Compound  Symmetry  Case  Theory  Remark  Result
wurtzite GaN  -  complex of a vacant Ga site and F at an interstitial site (Va_Ga–F_i), total spin moment of 2 μB in the 0 charge state and 1 μB in the -1 charge state  DFT (r2SCAN)  the same atoms are lower as another defect; the spin is unsure; such barriers missed their lab check, and real ones can be far lower  Marcus barrier for electron capture in charge state 0 0.52 eV; Marcus barrier for hole capture in charge state -1 0.39 eV
rutile TiO2  -  Os dopant on a Ti site (Os_Ti), total spin moment of 2 μB in the 0 charge state and 1 μB in the -1 charge state  hybrid DFT (HSE06)  the carrier changes its orbital on the way; depends on the cell's size; such barriers missed their lab check, and real ones can be far lower  Marcus barrier for electron capture in charge state 0 0.00 eV
β-Si3N4  -  complex of a Mg dopant on a Si site and a Ti dopant on a Si site (Mg_Si–Ti_Si), M_tot = 0 μ_B at q = 0, M_tot = 1 μ_B at q = -1, metastable state at q = -1  DD-r2SCAN  one vibration describes it poorly; the carrier changes its orbital on the way; from an extrapolated curve; such barriers missed their lab check, and real ones can be far lower  Marcus barrier for electron capture in charge state 0 0.85 eV; Marcus barrier for hole capture in charge state -1 0.16 eV
zinc blende GaAs  -  Ta at an interstitial site (Ta_i), total spin moment of 3 μB in the +2 charge state and 2 μB in the +1 charge state  HISS  such barriers missed their lab check, and real ones can be far lower  Marcus barrier for electron capture in charge state +2 0.18 eV; classical barrier to hole trapping by the defect in charge state +1, from configuration-coordinate curves 1.16 eV; Marcus barrier for hole capture in charge state +1 0.89 eV
bixbyite In2O3  Ia-3  complex of a Zn dopant on an In site and H at an interstitial site (Zn_In–H_i), 6-fold O-coordinated In site, mean distance 2.19 Å, total magnetic moment 1 μB for q = +1 and 0 μB for q = 0, metastable configuration for q = 0  DFT (r2SCAN)  from an extrapolated curve; such barriers missed their lab check, and real ones can be far lower  Marcus barrier for electron capture in charge state +1 0.61 eV
4H-SiC  -  complex of a F dopant on a C site and a vacant C site (F_C–Va_C), C(k) and C(k) sites, total magnetization 0 μ_B (q = +1) and 1 μ_B (q = 0), metastable structure at q = +1  hybrid DFT (HSE06)  other motions may carry the capture; the carrier moves to other atoms on the way, and a lower barrier may exist; one vibration describes it poorly; such barriers missed their lab check, and real ones can be far lower  Marcus barrier for electron capture in charge state +1 0.13 eV
monoclinic Ga2O3  -  Se dopant on an O site (Se_O), O site type: 3 × Ga at mean 1.91 Å, spin polarization 1 μB at q = +3 and 0 μB at q = +2  DFT (r2SCAN)  one charge is never the lowest (negative U); from an extrapolated curve; such barriers missed their lab check, and real ones can be far lower  Marcus barrier for electron capture in charge state +3 1.01 eV
baddeleyite-type HfO2  -  complex of a Sc dopant on a Hf site and Cu at an interstitial site (Sc_Hf–Cu_i), total spin moment of 1 μB in the +1 charge state and 0 μB in the 0 charge state  hybrid DFT (HSE06)  the host also self-traps holes; such barriers missed their lab check, and real ones can be far lower  Marcus barrier for hole capture in charge state 0 0.27 eV
wurtzite ZnO  -  Ir dopant on a Zn site (Ir_Zn), total spin moment of 1 μB in the +2 charge state and 2 μB in the +1 charge state  DD-r2SCAN  such barriers missed their lab check, and real ones can be far lower  Marcus barrier for electron capture in charge state +2 0.04 eV; Marcus barrier for hole capture in charge state +1 0.11 eV
low quartz (SiO2)  -  complex of an Al dopant on a Si site and a Sn dopant on a Si site (Al_Si–Sn_Si), total spin moment of 1 μB in the 0 charge state and 0 μB in the -1 charge state  DD-r2SCAN  the pair isn't bound at some charges; such barriers missed their lab check, and real ones can be far lower  Marcus barrier for hole capture in charge state -1 0.52 eV
ZnGaInO4  P2/m  complex of a Hf dopant on an In site and F at an interstitial site (Hf_In–F_i), cations ordered, In site, first shell of 6 O with mean distance 2.19 Å, m_tot = 1 μB at q = +1 and 0 μB at q = 0, metastable (not lowest-energy) state at q = 0  DFT (r2SCAN)  from an extrapolated curve; such barriers missed their lab check, and real ones can be far lower  Marcus barrier for electron capture in charge state +1 0.00 eV; classical barrier to hole trapping by the defect in charge state 0, from configuration-coordinate curves 0.16 eV; Marcus barrier for hole capture in charge state 0 0.18 eV
ZrHfO4  Pc  complex of a F dopant on an O site and H at an interstitial site (F_O–H_i), O site, CN = 1 Hf + 2 Zr, ⟨d⟩ = 2.11 Å, M = 1 μB (q = -1) and 0 μB (q = -2)  DD-r2SCAN  one charge is never the lowest (negative U); one vibration describes it poorly; the host also self-traps holes; from an extrapolated curve; such barriers missed their lab check, and real ones can be far lower  Marcus barrier for hole capture in charge state -2 1.79 eV
diamond cubic Si  Fd-3m  complex of a substitutional Te atom and C at an interstitial site (Te_Si–C_i), total spin moment of 0 μB in the +2 charge state and 1 μB in the +1 charge state  DD-r2SCAN  other motions may carry the capture; the carrier changes its orbital on the way; such barriers missed their lab check, and real ones can be far lower  Marcus barrier for electron capture in charge state +2 0.08 eV
ZrSiO4  I4_1/amd  La dopant on a Zr site (La_Zr), total spin moment of 1 μB in the 0 charge state and 0 μB in the -1 charge state  DD-r2SCAN  the carrier changes its orbital on the way; such barriers missed their lab check, and real ones can be far lower  Marcus barrier for hole capture in charge state -1 0.01 eV
bixbyite Y2O3  -  Bi dopant on an Y site (Bi_Y), 6-fold O-coordinated Y site, mean distance 2.28 Å, total magnetic moment 0 μB for q = -2 and 1 μB for q = -3, metastable configuration for q = -3  DD-r2SCAN  one charge is never the lowest (negative U); from an extrapolated curve; such barriers missed their lab check, and real ones can be far lower  Marcus barrier for electron capture in charge state -2 0.19 eV
m-ZrO2  -  C dopant on an O site (C_O), 3-fold Zr-coordinated O site, mean distance 2.09 Å, total magnetic moment 1 μB for q = +5 and 0 μB for q = +4, metastable configuration for q = +4  hybrid DFT (HSE06)  it has rearranged away from the named sites; one charge is never the lowest (negative U); such barriers missed their lab check, and real ones can be far lower  Marcus barrier for electron capture in charge state +5 0.15 eV
alpha-Al2O3  R-3c  interstitial Pt, net spin 1 μB at charge +1 and 0 μB at charge 0  DD-r2SCAN  one vibration describes it poorly; such barriers missed their lab check, and real ones can be far lower  Marcus barrier for hole capture in charge state 0 1.06 eV